Hf2CuAl3 (space group No. 166), Al_Cu^0 defect, 24-atom cell by PBE → D(E) averaged from about 0.4 eV below to about 0.4 eV above E_F 0.574 states/eV per atom
Ta3CoW2Mo3 (space group R3) by PBEsol → D(E) averaged from about 0.4 eV below to about 0.4 eV above E_F 0.728 states/eV per atom, spin polarization near E_F 8.85 %, highest spin magnetic moment among all atomic sites 1.407 Bohr magnetons
Ta2AsP (space group Imm2), neutral Ta vacancy (next to 4 As and 2 P), 36-atom cell by PBEsol → D(E) averaged from about 0.4 eV below to about 0.4 eV above E_F 0.362 states/eV per atom
rock-salt TaC (space group Fm-3m), N substituting for C, 1 in 16 by PBE → D(E) averaged from about 0.4 eV below to about 0.4 eV above E_F 0.303 states/eV per atom
Heusler LiAg2In (space group No. 225), Sn_Li defect, 1 in 8 by LDA → D(E) averaged from about 0.4 eV below to about 0.4 eV above E_F 0.278 states/eV per atom
Hf5NbC6 (space group No. 12) by PBE → D(E) averaged from about 0.4 eV below to about 0.4 eV above E_F 0.188 states/eV per atom, VRH shear modulus G 193.5 GPa, isotropic Young's modulus in the Voigt–Reuss–Hill (VRH) scheme 462.0 GPa, Poisson's ratio (Voigt–Reuss–Hill average) 0.194, v_L (polycrystal) 6.542 km s⁻¹, polycrystalline transverse sound velocity 4.031 km s⁻¹
Pt3PdGeSi3 (space group Pm), As substituting for Si (next to 1 Pd, 5 Pt and 2 Si), 1 in 12 by PBEsol → D(E) averaged from about 0.4 eV below to about 0.4 eV above E_F 0.274 states/eV per atom
ScNbSe2Te2 (space group Pmn21) by PBE+D3(BJ) → D(E) averaged from about 0.4 eV below to about 0.4 eV above E_F 0.420 states/eV per atom